Relaxed structures from a DFT study of interstitial H in amorphous Ga-Sn-Zn oxide (Ga:Sn:Zn = 1:2:4)

They can include metastable forms and reference structures, such as a clean host or a free molecule. Learned potentials proposed many of the starting structures, and made any amorphous part.

A periodic cell (Ga10HO95Sn20Zn40, charge +1), relaxed in r2SCAN:
166
Lattice="12.6752 0 0 0 12.6752 0 0 0 12.6752" pbc="T T T"
O 1.769 8.983 0.133
O 11.974 1.373 0.161
O 8.95 1.648 0.25
O 5.047 6.044 0.155
Ga 8.718 12.548 0.169
Zn 5.633 11.49 0.296
O 6.423 8.81 0.52
Sn 8.348 8.318 0.625
O 4.333 0.43 0.673
O 5.88 3.02 0.767
O 0.449 3.785 0.814
O 12.333 10.672 0.899
Zn 2.456 3.769 1.037
Ga 7.727 2.773 1.06
O 2.378 5.788 1.146
Zn 2.5 12.424 1.173
O 10.2 8.748 1.361
O 10.795 5.54 1.461
Sn 0.206 5.774 1.476
Zn 10.549 10.741 1.648
Ga 12.573 2.19 1.661
Ga 4.085 6.432 1.675
O 8.705 11.498 1.677
Zn 2.218 9.224 1.947
O 6.886 0.968 2.054
O 1.331 1.126 2.1
Sn 5.048 1.791 2.1
Zn 5.652 9.08 2.23
O 3.896 8.193 2.265
O 8.296 7.239 2.43
O 5.771 11.053 2.358
O 2.55 11.085 2.543
O 3.388 2.941 2.572
O 8.492 3.435 2.621
O 12.457 7.439 2.626
Zn 10.266 4.206 2.893
Sn 10.371 7.356 2.911
O 5.07 5.637 2.998
O 11.578 2.66 3.12
Sn 7.465 12.04 3.142
O 10.99 11.793 3.293
O 0.803 5.198 3.44
Zn 6.827 6.327 3.397
Zn 4.204 11.295 3.582
O 4.137 0.602 3.666
Zn 10.642 0.982 3.816
Sn 2.303 1.428 3.795
O 5.754 2.751 3.855
O 1.69 8.904 3.851
O 5.975 8.299 4.014
O 8.332 10.313 3.979
Zn 4.327 4.248 4.073
O 10.462 5.747 4.086
Zn 1.174 10.786 4.055
O 8.697 0.78 4.238
Sn 1.053 7.054 4.292
Sn 7.734 3.031 4.412
Zn 3.86 8.419 4.39
O 10.585 8.654 4.41
Zn 0.167 3.689 4.523
Sn 10.428 10.555 4.71
O 1.482 12.581 4.804
O 1.96 2.953 4.928
O 7.404 5.064 4.855
O 6.513 12.202 4.997
O 2.965 6.846 5.089
Zn 5.357 1.149 5.197
Sn 7.32 9.121 5.185
O 3.892 10.256 5.197
O 9.548 3.353 5.276
O 11.508 1.114 5.538
Zn 9.311 5.34 5.538
O 12.331 10.656 5.536
O 8.343 7.569 5.811
O 4.215 4.538 6.013
O 0.052 7.128 5.964
O 7.037 2.103 6.059
Sn 8.084 0.194 6.192
O 12.13 3.758 6.296
O 9.291 11.129 6.284
Sn 0.209 12.632 6.434
Ga 10.632 2.466 6.505
Zn 7.006 6.27 6.494
Ga 3.941 6.305 6.613
Zn 2.752 2.918 6.712
Zn 0.027 8.976 6.699
O 4.384 1.811 6.758
Zn 5.694 3.477 6.83
Zn 11.915 5.652 6.761
O 5.463 7.452 6.772
O 6.537 9.911 6.849
Sn 3.209 10.569 7.029
H 6.651 10.844 7.145
O 1.915 8.987 7.225
O 9.384 1.232 7.271
O 1.058 1.559 7.343
O 9.999 5.685 7.339
Zn 9.589 7.662 7.422
O 1.583 11.608 7.473
O 6.441 5.013 7.749
O 11.099 8.81 7.863
Zn 10.346 10.6 7.888
O 7.007 12.551 7.93
O 11.653 12.045 7.951
O 4.234 11.899 8.112
Sn 0.282 3.075 8.31
O 2.167 3.878 8.282
O 3.274 6.582 8.321
Sn 4.971 1.018 8.539
Zn 8.219 2.059 8.534
O 10.938 2.795 8.468
O 8.026 7.901 8.517
Sn 6.14 8.569 8.475
O 4.206 9.361 8.468
O 6.322 2.523 8.72
O 12.367 5.052 8.676
Zn 1.59 5.657 9.053
Sn 2.492 8.403 9.104
Sn 10.394 4.797 9.246
Zn 0.694 11.554 9.216
Zn 10.574 0.368 9.311
Ga 6.76 4.252 9.334
O 8.567 3.866 9.489
O 9.367 11.119 9.513
O 0.867 7.4 9.617
O 6.476 10.238 9.642
Zn 11.703 7.918 9.709
O 3.63 1.867 9.798
Zn 4.641 10.959 9.85
O 2.001 10.243 9.945
Sn 7.486 11.962 9.92
O 10.247 6.64 10.005
O 8.815 0.987 10.1
Zn 4.385 6.184 10.155
O 5.927 7.493 10.165
O 5.566 0.161 10.289
O 0.791 2.782 10.271
Ga 2.578 3.315 10.319
Zn 8.494 7.571 10.339
O 12.219 12.577 10.356
O 5.734 4.745 10.702
O 2.692 5.157 10.683
O 3.364 7.851 10.901
O 11.669 9.444 10.939
Ga 10.064 10.279 11.028
Zn 9.072 2.69 11.241
O 10.678 3.977 11.168
Zn 4.204 1.191 11.546
O 8.723 9.176 11.521
Zn 5.186 8.547 11.641
Zn 12.263 3.014 11.684
Ga 2.458 10.285 11.737
Zn 1.949 6.836 11.824
O 4.341 10.447 11.791
O 7.295 11.84 11.957
O 3.241 2.924 12.149
O 1.748 11.991 12.147
Zn 6.846 5.553 12.246
O 8.404 6.672 12.155
O 10.273 11.716 12.203
Zn 4.729 4.144 12.286
Sn 12.359 12.159 12.253
O 8.166 4.096 12.471
Zn 9.81 5.272 12.462
O 0.111 6.825 12.47
Zn 12.436 8.81 12.671

A periodic cell (Ga10HO95Sn20Zn40, charge +1), relaxed in HSE06:
166
Lattice="12.6752 0 0 0 12.6752 0 0 0 12.6752" pbc="T T T"
O 1.778 9.008 0.136
O 11.989 1.371 0.162
O 8.925 1.641 0.24
O 5.051 6.023 0.166
Ga 8.71 12.542 0.166
Zn 5.634 11.511 0.3
O 6.439 8.782 0.53
Sn 8.354 8.294 0.624
O 4.334 0.441 0.681
O 5.88 3.002 0.77
O 0.45 3.788 0.824
O 12.316 10.682 0.889
Zn 2.457 3.763 1.039
Ga 7.724 2.771 1.064
O 2.383 5.78 1.16
Zn 2.498 12.428 1.176
O 10.177 8.743 1.376
O 10.812 5.528 1.456
Sn 0.208 5.775 1.487
Ga 12.578 2.192 1.66
Ga 4.089 6.427 1.677
Zn 10.536 10.738 1.652
O 8.696 11.517 1.685
Zn 2.247 9.232 1.946
O 6.871 0.958 2.072
O 1.337 1.137 2.107
Sn 5.051 1.791 2.109
Zn 5.667 9.08 2.235
O 3.91 8.187 2.27
O 8.304 7.225 2.422
O 5.778 11.051 2.37
O 3.396 2.924 2.569
O 8.486 3.418 2.629
O 12.44 7.424 2.64
O 2.558 11.092 2.551
Zn 10.262 4.203 2.887
Sn 10.368 7.36 2.914
O 5.07 5.645 3.003
O 11.583 2.655 3.114
Sn 7.464 12.043 3.152
O 10.975 11.783 3.301
O 0.809 5.214 3.444
Zn 6.836 6.316 3.4
Zn 4.208 11.303 3.595
O 4.135 0.61 3.677
Zn 10.639 0.977 3.825
Sn 2.306 1.415 3.793
O 1.679 8.895 3.836
O 5.762 2.75 3.854
O 5.988 8.306 4.024
O 8.325 10.327 3.996
Zn 4.343 4.248 4.075
O 10.446 5.753 4.069
Zn 1.184 10.783 4.064
O 8.693 0.771 4.244
Sn 1.05 7.058 4.29
Sn 7.734 3.033 4.416
Zn 3.861 8.42 4.395
O 10.553 8.67 4.395
Zn 0.183 3.687 4.52
Sn 10.429 10.56 4.717
O 1.464 12.59 4.8
O 1.965 2.932 4.919
O 7.405 5.054 4.86
O 6.524 12.21 5.002
O 2.949 6.862 5.104
Zn 5.366 1.153 5.202
Sn 7.339 9.113 5.176
O 3.86 10.263 5.212
O 9.547 3.347 5.264
O 11.507 1.11 5.545
Zn 9.312 5.332 5.528
O 12.322 10.66 5.539
O 8.333 7.565 5.816
O 0.048 7.129 5.949
O 7.04 2.105 6.05
O 4.214 4.549 6.012
Sn 8.09 0.198 6.189
O 12.133 3.762 6.288
O 9.304 11.145 6.277
Sn 0.204 12.636 6.435
Ga 10.634 2.471 6.497
Zn 6.989 6.272 6.501
Ga 3.93 6.307 6.616
Zn 2.738 2.892 6.714
Zn 0.018 8.97 6.7
O 4.391 1.813 6.77
Zn 5.687 3.478 6.83
Zn 11.913 5.652 6.759
O 5.451 7.446 6.792
O 6.556 9.895 6.832
Sn 3.203 10.575 7.045
H 6.655 10.826 7.113
O 9.38 1.244 7.254
O 1.03 1.569 7.342
O 9.998 5.674 7.333
O 1.9 9.018 7.258
Zn 9.577 7.644 7.441
O 1.597 11.639 7.462
O 6.452 4.997 7.748
O 11.085 8.809 7.859
Zn 10.345 10.603 7.888
O 7.025 12.561 7.929
O 11.664 12.042 7.953
O 4.238 11.908 8.104
Sn 0.273 3.088 8.305
O 2.153 3.873 8.274
O 3.26 6.596 8.317
O 10.937 2.821 8.448
Sn 4.971 1.02 8.543
Zn 8.218 2.045 8.534
O 8.005 7.896 8.52
Sn 6.134 8.575 8.469
O 4.202 9.367 8.461
O 6.32 2.515 8.723
O 12.362 5.053 8.671
Zn 1.589 5.661 9.051
Sn 2.494 8.408 9.112
Sn 10.392 4.789 9.234
Zn 0.71 11.566 9.21
Zn 10.573 0.331 9.333
Ga 6.764 4.239 9.329
O 8.57 3.862 9.488
O 9.364 11.115 9.523
O 0.873 7.408 9.616
O 6.483 10.249 9.615
Zn 11.704 7.917 9.701
O 3.635 1.87 9.794
Zn 4.652 10.964 9.841
O 2.014 10.249 9.944
Sn 7.487 11.965 9.91
O 10.242 6.63 9.971
O 8.814 0.975 10.095
Zn 4.385 6.193 10.152
O 5.907 7.517 10.154
O 5.571 0.164 10.279
O 0.785 2.792 10.258
Ga 2.573 3.313 10.307
Zn 8.506 7.579 10.336
O 12.219 12.553 10.368
O 5.749 4.754 10.694
O 2.696 5.151 10.669
O 3.356 7.856 10.9
O 11.65 9.429 10.944
Ga 10.058 10.278 11.041
Zn 9.067 2.693 11.241
O 10.678 3.976 11.152
Zn 4.207 1.205 11.549
O 8.729 9.167 11.536
Zn 5.191 8.563 11.64
Zn 12.268 3.021 11.682
Ga 2.464 10.296 11.733
Zn 1.955 6.817 11.819
O 4.345 10.456 11.788
O 7.294 11.841 11.941
O 3.243 2.935 12.137
Zn 6.852 5.553 12.242
O 8.414 6.666 12.15
O 10.268 11.721 12.204
O 1.736 11.989 12.158
Zn 4.746 4.134 12.274
Sn 12.355 12.161 12.259
O 8.168 4.093 12.483
Zn 9.815 5.259 12.465
O 0.133 6.826 12.495
Zn 12.458 8.819 12.657

A periodic cell (Ga10HO95Sn20Zn40, charge +1), relaxed in r2SCAN:
166
Lattice="12.6752 0 0 0 12.6752 0 0 0 12.6752" pbc="T T T"
O 1.796 8.956 0.091
O 11.955 1.376 0.159
O 8.938 1.68 0.247
O 5.048 6.188 0.164
Ga 8.717 12.576 0.194
Zn 5.634 11.463 0.295
Sn 8.361 8.332 0.626
O 6.439 8.835 0.563
O 4.324 0.432 0.678
O 5.853 3.062 0.765
O 0.444 3.781 0.804
O 12.346 10.665 0.887
Zn 2.45 3.764 1.028
Ga 7.706 2.788 1.07
O 2.375 5.783 1.149
Zn 2.498 12.428 1.182
O 10.202 8.761 1.369
O 10.79 5.518 1.472
Sn 0.194 5.764 1.485
Zn 10.555 10.752 1.648
Ga 12.555 2.191 1.66
Ga 4.054 6.436 1.721
O 8.71 11.527 1.696
Zn 2.214 9.221 1.925
O 6.88 0.985 2.033
O 1.318 1.128 2.09
Sn 5.037 1.798 2.094
O 3.902 8.212 2.253
Zn 5.681 9.095 2.277
O 8.306 7.222 2.422
O 5.769 11.068 2.366
O 2.551 11.073 2.534
O 3.373 2.942 2.566
O 8.468 3.444 2.633
O 12.448 7.431 2.629
Zn 10.247 4.2 2.92
Sn 10.364 7.356 2.923
O 5.073 5.604 2.976
O 11.563 2.655 3.121
Sn 7.458 12.058 3.154
O 10.995 11.805 3.288
O 0.796 5.19 3.446
Zn 6.827 6.319 3.425
Zn 4.201 11.306 3.59
O 4.118 0.608 3.659
Zn 10.604 0.981 3.832
Sn 2.287 1.429 3.786
O 1.689 8.894 3.833
O 5.743 2.736 3.851
O 5.988 8.251 4.003
O 8.331 10.323 3.988
Zn 4.327 4.233 4.073
O 10.476 5.748 4.101
Zn 1.183 10.775 4.057
O 8.659 0.794 4.267
Sn 1.049 7.049 4.292
Sn 7.724 3 4.433
Zn 3.867 8.429 4.404
O 10.597 8.661 4.413
Zn 0.149 3.673 4.526
Sn 10.418 10.564 4.698
O 1.478 12.575 4.793
O 1.943 2.946 4.929
O 7.369 5.038 4.872
O 6.467 12.241 4.98
O 2.969 6.845 5.075
Zn 5.326 1.176 5.207
Sn 7.323 9.095 5.193
O 3.873 10.264 5.201
O 9.543 3.359 5.267
O 11.505 1.115 5.535
Zn 9.268 5.358 5.518
O 12.332 10.65 5.529
O 8.375 7.503 5.76
O 4.193 4.523 6.001
O 0.071 7.122 5.983
O 7.004 2.129 6.098
Sn 8.001 0.105 6.245
O 12.107 3.741 6.299
O 9.348 11.18 6.285
Sn 0.206 12.625 6.419
Ga 10.586 2.437 6.501
Zn 7.015 6.289 6.537
Ga 3.958 6.292 6.588
Zn 2.724 2.879 6.721
Zn 11.875 5.64 6.716
O 5.441 7.47 6.737
Zn 0.036 8.984 6.691
O 4.361 1.795 6.786
Zn 5.666 3.486 6.848
O 6.732 9.998 6.788
Sn 3.237 10.591 7.049
O 1.939 8.992 7.232
O 9.331 1.215 7.256
O 1.057 1.549 7.337
O 9.982 5.676 7.33
Zn 9.586 7.667 7.391
O 1.582 11.599 7.465
O 6.325 5.072 7.769
O 11.09 8.819 7.855
Zn 10.35 10.623 7.894
O 11.664 12.063 7.949
O 6.976 0.12 8.041
O 4.207 11.898 8.198
Sn 0.252 3.063 8.286
O 2.136 3.871 8.277
O 3.269 6.557 8.306
Sn 6.228 8.761 8.277
Zn 8.116 2.052 8.494
O 10.914 2.763 8.467
O 7.975 7.775 8.476
O 4.25 9.352 8.479
Sn 4.966 1.023 8.572
O 12.335 5.042 8.657
O 6.233 2.612 8.801
Zn 1.523 5.652 9.016
Sn 2.519 8.403 9.094
Sn 10.37 4.8 9.229
Zn 0.702 11.566 9.209
Zn 10.579 0.437 9.268
Ga 6.742 4.322 9.336
O 8.534 3.901 9.466
O 9.371 11.172 9.514
O 0.889 7.411 9.643
O 6.541 10.331 9.598
Zn 11.713 7.944 9.69
O 3.575 1.84 9.808
Zn 4.679 10.941 9.91
Sn 7.5 12.052 9.942
Zn 4.219 6.047 10.039
O 10.269 6.651 9.979
O 2.017 10.223 9.95
O 8.819 1.047 10.098
O 0.738 2.748 10.256
Ga 2.52 3.275 10.316
Zn 8.545 7.559 10.315
O 5.545 0.186 10.351
O 6.202 7.968 10.379
O 12.207 12.561 10.351
H 6.602 8.857 10.558
O 5.718 4.975 10.671
O 2.564 5.118 10.677
O 3.427 7.706 10.844
O 11.656 9.453 10.936
Ga 10.056 10.309 11.018
Zn 9.037 2.712 11.227
O 10.647 3.988 11.159
O 8.722 9.181 11.499
Zn 4.205 1.208 11.558
Zn 12.223 3.011 11.676
Ga 2.451 10.323 11.745
Zn 1.885 6.822 11.776
O 4.334 10.385 11.826
Zn 4.976 8.295 11.947
O 7.306 11.851 11.97
O 3.281 2.976 12.133
O 1.742 12.013 12.148
O 8.437 6.683 12.162
O 10.267 11.722 12.227
Sn 12.348 12.165 12.249
Zn 4.753 4.216 12.27
Zn 6.856 5.615 12.311
O 8.119 4.117 12.464
Zn 9.804 5.261 12.481
O 0.084 6.829 12.485
Zn 12.432 8.815 12.665

A periodic cell (Ga10HO95Sn20Zn40, charge +1), relaxed in HSE06:
166
Lattice="12.6752 0 0 0 12.6752 0 0 0 12.6752" pbc="T T T"
O 1.804 8.978 0.094
O 11.97 1.374 0.16
O 8.913 1.673 0.238
O 5.048 6.165 0.164
Ga 8.709 12.57 0.191
Zn 5.633 11.488 0.302
Sn 8.367 8.308 0.625
O 6.455 8.799 0.578
O 4.326 0.445 0.684
O 5.853 3.047 0.768
O 0.444 3.784 0.814
O 12.329 10.676 0.878
Zn 2.45 3.756 1.03
Ga 7.702 2.786 1.073
O 2.38 5.774 1.163
Zn 2.499 12.434 1.184
O 10.181 8.758 1.381
O 10.807 5.506 1.464
Sn 0.197 5.764 1.495
Ga 12.56 2.193 1.66
Ga 4.059 6.433 1.716
Zn 10.542 10.75 1.653
O 8.702 11.547 1.704
Zn 2.24 9.23 1.927
O 6.866 0.975 2.048
O 1.324 1.139 2.096
Sn 5.04 1.798 2.102
O 3.915 8.206 2.259
Zn 5.693 9.095 2.282
O 8.319 7.208 2.413
O 5.776 11.066 2.379
O 2.558 11.082 2.542
O 3.381 2.925 2.563
O 8.465 3.425 2.639
O 12.433 7.417 2.641
Zn 10.245 4.198 2.91
Sn 10.362 7.362 2.926
O 5.074 5.614 2.977
O 11.57 2.651 3.116
Sn 7.458 12.062 3.163
O 10.978 11.796 3.298
O 0.801 5.206 3.449
Zn 6.834 6.318 3.427
Zn 4.206 11.314 3.604
O 4.116 0.616 3.668
Zn 10.603 0.978 3.841
Sn 2.291 1.417 3.784
O 5.752 2.737 3.848
O 1.676 8.886 3.821
O 6.002 8.258 4.014
O 8.325 10.335 4.002
Zn 4.344 4.236 4.072
O 10.462 5.753 4.083
Zn 1.188 10.774 4.064
O 8.655 0.789 4.271
Sn 1.046 7.054 4.29
Sn 7.726 3.004 4.435
Zn 3.867 8.428 4.409
O 10.569 8.677 4.398
Zn 0.165 3.671 4.523
Sn 10.413 10.569 4.707
O 1.457 12.585 4.789
O 1.947 2.921 4.923
O 7.373 5.031 4.873
O 6.48 12.249 4.985
O 2.951 6.861 5.091
Zn 5.337 1.182 5.21
Sn 7.338 9.094 5.189
O 3.842 10.269 5.217
O 9.541 3.353 5.259
O 11.502 1.111 5.545
Zn 9.271 5.353 5.508
O 12.32 10.655 5.535
O 8.364 7.505 5.765
O 4.197 4.536 5.998
O 0.065 7.125 5.966
O 7.006 2.132 6.087
Sn 8.008 0.119 6.239
O 12.113 3.745 6.293
O 9.347 11.192 6.281
Sn 0.199 12.626 6.421
Ga 10.587 2.443 6.496
Zn 6.996 6.29 6.534
Ga 3.945 6.293 6.591
Zn 2.704 2.835 6.729
Zn 11.876 5.641 6.717
Zn 0.027 8.979 6.691
O 4.369 1.795 6.796
Zn 5.658 3.487 6.848
O 5.43 7.462 6.76
O 6.724 9.978 6.771
Sn 3.232 10.593 7.064
O 9.328 1.226 7.242
O 1.026 1.556 7.34
O 9.981 5.666 7.324
O 1.927 9.017 7.265
Zn 9.573 7.649 7.406
O 1.595 11.625 7.453
O 6.341 5.056 7.768
O 11.079 8.816 7.854
Zn 10.347 10.623 7.892
O 6.987 0.118 8.036
O 11.674 12.056 7.952
O 4.21 11.902 8.191
Sn 0.24 3.078 8.279
O 2.122 3.863 8.269
O 3.258 6.566 8.306
Sn 6.223 8.767 8.265
O 10.908 2.799 8.446
Zn 8.124 2.045 8.499
O 7.958 7.789 8.479
O 4.248 9.354 8.473
Sn 4.975 1.019 8.571
O 12.332 5.047 8.653
O 6.239 2.6 8.802
Zn 1.523 5.653 9.016
Sn 2.523 8.405 9.102
Sn 10.368 4.795 9.217
Zn 0.718 11.573 9.203
Zn 10.575 0.384 9.298
Ga 6.744 4.309 9.331
O 8.536 3.902 9.47
O 9.372 11.169 9.526
O 6.55 10.338 9.579
O 0.9 7.418 9.652
Zn 11.714 7.941 9.684
O 3.588 1.845 9.799
O 10.26 6.643 9.948
Zn 4.691 10.944 9.903
Sn 7.5 12.053 9.934
Zn 4.218 6.048 10.041
O 2.032 10.225 9.95
O 8.819 1.034 10.095
O 0.731 2.756 10.241
O 5.553 0.188 10.341
Ga 2.515 3.268 10.299
Zn 8.548 7.567 10.313
O 6.195 7.995 10.365
O 12.209 12.536 10.364
H 6.602 8.878 10.53
O 5.725 4.97 10.663
O 2.568 5.109 10.664
O 3.428 7.709 10.843
O 11.638 9.438 10.941
Ga 10.052 10.307 11.034
O 10.649 3.988 11.143
Zn 9.035 2.715 11.227
O 8.726 9.175 11.515
Zn 4.215 1.224 11.557
Zn 12.231 3.019 11.675
Ga 2.456 10.332 11.742
Zn 1.889 6.806 11.768
O 4.336 10.396 11.826
Zn 4.988 8.317 11.936
O 7.306 11.854 11.957
O 3.279 2.981 12.121
O 8.444 6.678 12.155
O 10.262 11.727 12.228
O 1.731 12.008 12.159
Zn 4.759 4.208 12.264
Zn 6.861 5.613 12.297
Sn 12.345 12.167 12.257
O 8.121 4.114 12.476
Zn 9.808 5.25 12.48
O 0.105 6.829 12.508
Zn 12.453 8.822 12.653

A periodic cell (Ga10HO95Sn20Zn40, charge +1), relaxed in r2SCAN:
166
Lattice="12.6752 0 0 0 12.6752 0 0 0 12.6752" pbc="T T T"
O 1.788 8.958 0.112
O 11.958 1.379 0.165
O 5.044 6.023 0.192
Ga 8.714 12.536 0.18
O 8.95 1.635 0.252
Zn 5.604 11.535 0.311
O 6.415 8.773 0.499
O 4.298 0.448 0.687
Sn 8.345 8.307 0.664
O 5.866 3.013 0.755
O 0.436 3.788 0.823
O 12.315 10.662 0.872
Ga 7.714 2.737 1.075
Zn 2.444 3.781 1.057
O 2.368 5.801 1.155
Zn 2.469 12.436 1.184
O 10.187 8.747 1.404
O 10.788 5.534 1.484
Sn 0.193 5.781 1.478
Ga 12.549 2.195 1.671
Ga 4.074 6.436 1.693
Zn 10.549 10.73 1.661
O 8.702 11.488 1.688
Zn 2.205 9.218 1.944
O 6.873 0.957 2.048
O 1.312 1.138 2.112
Sn 5.035 1.798 2.105
Zn 5.64 9.078 2.208
O 3.882 8.196 2.276
O 8.297 7.213 2.446
O 5.762 11.05 2.352
O 2.533 11.079 2.537
O 3.376 2.953 2.586
O 8.485 3.404 2.633
O 12.438 7.44 2.637
Zn 10.245 4.203 2.921
Sn 10.364 7.353 2.947
O 5.048 5.638 3.018
O 11.555 2.657 3.131
Sn 7.456 12.03 3.156
O 10.972 11.787 3.3
O 0.778 5.196 3.448
Zn 6.81 6.325 3.382
Zn 4.194 11.303 3.576
O 4.117 0.608 3.663
Zn 10.603 0.972 3.83
Sn 2.293 1.449 3.799
O 1.666 8.902 3.847
O 5.746 2.743 3.853
O 5.986 8.278 3.987
O 8.312 10.309 4.022
Zn 4.334 4.243 4.095
O 10.451 5.742 4.118
Zn 1.172 10.786 4.064
O 8.66 0.778 4.268
Sn 1.036 7.052 4.299
Sn 7.733 2.971 4.425
Zn 3.87 8.412 4.387
Zn 0.136 3.685 4.541
O 10.562 8.638 4.465
Sn 10.399 10.551 4.72
O 7.385 5.035 4.823
O 1.494 12.586 4.808
O 1.939 2.968 4.94
O 6.464 12.223 4.983
O 2.947 6.847 5.085
Zn 5.326 1.169 5.208
Sn 7.264 9.117 5.243
O 3.863 10.259 5.183
O 9.533 3.356 5.288
O 11.516 1.133 5.526
O 12.316 10.675 5.538
Zn 9.266 5.338 5.551
O 8.306 7.537 5.889
O 4.234 4.556 6.034
O 0.046 7.125 5.983
O 7.002 2.102 6.085
Sn 7.996 0.103 6.249
O 12.094 3.752 6.326
O 9.332 11.17 6.31
Zn 6.894 6.228 6.366
Sn 0.215 12.654 6.421
Ga 10.592 2.434 6.508
Ga 3.904 6.317 6.615
Zn 2.736 2.916 6.727
O 5.431 7.461 6.744
Zn 0.044 8.997 6.692
O 4.364 1.831 6.771
Zn 11.885 5.65 6.76
O 6.628 9.995 6.839
Zn 5.703 3.5 6.867
Sn 3.208 10.603 7.018
O 1.923 8.996 7.217
O 9.328 1.222 7.25
O 1.077 1.573 7.347
Zn 9.661 7.681 7.347
O 9.969 5.697 7.351
O 1.549 11.593 7.472
O 6.51 5.054 7.757
O 11.123 8.861 7.858
Zn 10.414 10.693 7.906
O 6.973 0.083 8.049
O 11.656 12.148 7.96
O 4.159 11.957 8.149
Sn 0.275 3.089 8.303
O 2.133 3.93 8.266
O 3.273 6.6 8.331
Sn 6.126 8.753 8.334
O 4.181 9.407 8.448
Zn 8.114 1.999 8.525
O 10.955 2.694 8.499
Sn 4.954 1.056 8.561
O 8.261 8.462 8.594
O 12.313 5.054 8.697
O 6.252 2.608 8.758
H 8.521 9.382 8.847
Zn 1.569 5.68 9.077
Sn 2.489 8.423 9.099
Zn 10.658 0.633 9.233
Zn 0.714 11.607 9.232
Sn 10.357 4.816 9.271
Ga 6.778 4.301 9.354
O 8.569 3.834 9.496
O 9.219 10.932 9.468
O 0.859 7.423 9.632
Zn 11.67 7.926 9.692
O 6.393 10.275 9.72
O 3.588 1.902 9.801
O 10.135 6.684 9.95
Zn 4.567 11.036 9.865
Sn 7.45 11.987 9.946
O 6.125 7.546 9.991
O 2.005 10.258 9.959
O 8.846 0.961 10.094
Zn 4.441 6.233 10.101
O 5.524 0.213 10.336
O 0.777 2.821 10.273
Ga 2.562 3.353 10.334
Zn 8.359 7.551 10.397
O 12.216 12.619 10.351
O 5.75 4.833 10.71
O 2.706 5.192 10.686
O 3.471 7.862 10.853
O 11.64 9.443 10.928
Ga 10.027 10.266 11.021
Zn 9.063 2.67 11.241
O 10.664 3.993 11.18
Zn 5.314 8.653 11.499
Zn 4.181 1.224 11.556
O 8.704 9.16 11.563
Zn 12.258 3.031 11.695
Zn 2.01 6.862 11.847
Ga 2.459 10.303 11.755
O 4.334 10.478 11.802
O 7.274 11.856 11.975
O 3.222 2.949 12.159
O 8.389 6.648 12.204
O 10.251 11.714 12.171
O 1.723 11.995 12.156
Sn 12.33 12.165 12.24
Zn 4.712 4.162 12.265
Zn 6.839 5.521 12.352
O 8.155 4.068 12.489
Zn 9.785 5.24 12.513
O 0.13 6.829 12.467
Zn 12.442 8.806 12.641
